Formula; System; Functional; Remark; E(0/-1) − EV, with EV of amorphous ZrO2 [eV]
Al_Zr near the a-ZrO2/a-Al2O3 interface; layer: amorphous ZrO2, distance from interface 1: 2.7 Å, bonded atoms: 8 O; HISS; "one site in one model; a metastable level in HSE06; not converged with the cell's size; the same calculation in HSE06 missed its lab check"; 1.66